Computed values

trigonal BaSrHg2P2 (#164) | MS2 | density of states within about 0.2 eV of the Fermi level 0.500 states/eV per atom
Ga2SbP (Pmc21), on the lattice of Ga2AsP | GW (G₀W₀@HSE06) | theoretical smallest direct gap 1.181 eV
tetragonal TaPd (#129), +2% axial strain in the [100] direction | EAM (force field) | energy relative to the unstrained cell 1.200 meV/atom | uniaxial stress, positive in tension 1.181 GPa
hexagonal TiC (#187) | MACE-MPA-0 (machine-learned potential) (remark: doubtful: the cell is unstable against strain in DFT) | bulk modulus 246 GPa [measured: TiC (NaCl structure, Fm-3m): bulk modulus = 242.2 GPa (from elastic constants)]
trigonal Mo2Ru3 (#156) | DFT-r2SCAN | lattice constant a 2.745 Å | lattice constant c 22.09 Å | density 11.40 g/cm³ | mean distance to the nearest neighbour 2.682 Å | shortest distance from Ru to its first shell of neighbours 2.648 Å | longest distance from Ru to its first shell of neighbours 2.745 Å
cubic ScNi4Zn (#216), biaxial ε∥ = -0.75%, (001) plane | HISS | theoretical band gap 0.00 eV
trigonal PbCdSe2 (#156) | DFT-r2SCAN | hole mass (harmonic mean over directions) 1.057 m_e
hexagonal Na2Hg2GeSn (#187) | PBEsol+SOC | density of states within about 0.2 eV of the Fermi level 0.314 states/eV per atom